With DFT (r2SCAN), we obtain for BaSi6N8 [Imm2] (-1% biaxial strain in the (100) plane) a volume of 11.8 A^3/atom.
Calculations on GeSi3C6 [Cm] (+1% biaxial strain in the (001) plane) with GFN1-xTB (tight binding) (remark: doubtful: it relaxed to a cell whose proportions differ from the given one's by over 8%) yield a volume of 10.6 A^3/atom.